Computed values

## Ir(111)-(2×2) with 0.25 ML of O in fcc sites, surface Ir atom (bonded to 9 Ir, and to O of the adsorbate; 1.2 Å below the adsorbate-free surface's top heavy atom; one of 3 alike) beside intact adsorbed Ti(OMe)4, coverage 0.98 per nm²
r2SCAN ΔSCF on r2SCAN+rVV10 geometries results
remark: its lab check passed, but had no case like this; a bond of the surface opens
E_B(Ir 4f7/2) (E_F = 0, calibrated to one experimental line): 60.77 eV
Ir 4f7/2 binding energy shift relative to the substrate peak: -0.04 eV
initial-state contribution to the Ir 4f7/2 core-level shift relative to the substrate peak: -0.07 eV
Ir 4f7/2 final-state shift vs. the substrate line: 0.03 eV